Computed values

According to MACE-MPA-0 (machine-learned potential), Co2Pt2GaGe (P-6m2) has an elastic constant C11 of 181.0 GPa, an elastic constant C12 of 268.3 GPa, an elastic constant C13 of 106.2 GPa, an elastic constant C33 of 248.2 GPa and an elastic constant C44 of 19.20 GPa.